Calculated properties

DFT-PBEsol run on Ni3Cu4 (C2/m, no. 12) finished: closest atom–atom distance = 2.452 angstrom
DFT-r2SCAN run on HfGeN2O (Cc) finished: closest atom–atom distance = 1.763 angstrom
DFT-r2SCAN run on Ta4In (C2/m, no. 12) finished: closest atom–atom distance = 2.741 angstrom
DFT-r2SCAN run on Hf2N2O (C2/m, no. 12) finished: closest atom–atom distance = 2.044 angstrom